Calculated properties

With DD-RSH-CAM, we obtain for the point defect Mo$_{i}$ in ordered AlSb$_{0.125}$As$_{0.875}$ [F$\bar{4}$3m, No. 216] (alloy with an ordered atomic arrangement) a Mo–Al nearest-neighbour bond length for charge +2 of 2.63 Å, a Mo–Al nearest-neighbour bond length for charge +1 of 2.57 Å and a Mo–Al nearest-neighbour bond length for charge 0 of 2.56 Å.